Calculated properties

| Crystal | Case | Functional | Remark | Result |
|---|---|---|---|---|
| the reaction SiH4* → SiH3* + H* on Ru(0001) precovered with 11.8 F per nm² | 1.02 nm² cell | rev-vdW-DF2 | this method missed its lab check on clean surfaces' barriers; the barrier may be too high, as the path starts above the reactants' lowest state; the layer rearranges into a higher form than its reference, and a lower one may exist; a lower path, on which other bonds change too, may exist; the barrier may be too low, as DFT didn't follow the whole path | activation barrier from the adsorbed reactant 1.02 eV |
| the reaction CH2C(O)CHC(CH)O* → CH2C(O)CHC(C)O* + H* on Rh(100) | - | optB88-vdW//rev-vdW-DF2 | the same calculation in rev-vdW-DF2 missed its lab check | activation barrier from the adsorbed reactant 0.71 eV |
| CH₃CH(CH₃)OH* dissociation to CH₃C(CH₃)OH* + H* on N(CH₃)₂/Mo(110) with 4.5 N(CH₃)₂ species/nm² | 1.12 nm² cell | optB88-vdW//rev-vdW-DF2 | the same calculation in rev-vdW-DF2 missed its lab check on clean surfaces' barriers; the layer rearranges into a higher form than its reference, and a lower one may exist | activation barrier from the adsorbed reactant 1.83 eV; energy of the transition state relative to the gas-phase reactant 1.37 eV |
| reaction Ir(MeCp)(chd)* → Ir(cyclo[CH2CHCHCHCHCH])(MeCp)* + H* on Ir(211) precovered with 7.7 CO per nm² | 1.82 nm² cell, chd: 1,3-cyclohexadiene | rev-vdW-DF2 | this method missed its lab check on clean surfaces' barriers; an adsorbate's ring lies on the surface, and has nearly left its metal | activation barrier from the adsorbed reactant 0.02 eV |